Computed values

crystal  symmetry  case  method  remark  result
Mg8Ni3Mn2O13  P1  -  r²SCAN+U  -  formation energy -2.5 eV/atom
ZnMo3O7  R3  (02-21) surface plane  DFT (r2SCAN)  may be polar  surface energy σ 1.4 J m⁻²
Be2B2O5  Imm2  temperature: 300  hybrid DFT (HSE06)  -  highest principal lattice thermal conductivity at 300 K from the Peierls–Boltzmann equation with the HSE06 hybrid functional 159.20 W/m-K; orientation-averaged phonon thermal conductivity at 300 K excluding phonon-isotope scattering (BTE with the HSE06 hybrid functional) 91.30 W/m-K; relative contribution of four-phonon processes to the scattering of heat-carrying modes at 300 K, from the Boltzmann transport equation with HSE06 3.1 %; phonon mean free path at 50% cumulative lattice thermal conductivity at 300 K (BTE, HSE06) 78.2 nm; κL along a at 300 K (HSE06, BTE) 159.20 W/m-K; HSE06 phonon thermal conductivity in the b direction at 300 K from Boltzmann transport theory 50.39 W/m-K
TaZn3  Pm-3m  -  r²SCAN+rVV10, from the Fermi surface  -  average Drude plasma frequency 4.91 eV